compound  symmetry  functional  remark  result
S2Sb2ThU  P4/nmm  DFT-r2SCAN  the magnetic order is undecided  magnetization M 0.48 μB/atom
Ca2SiO4  P63mc  DFT-HSE06  -  theoretical E_g^dir 4.82 eV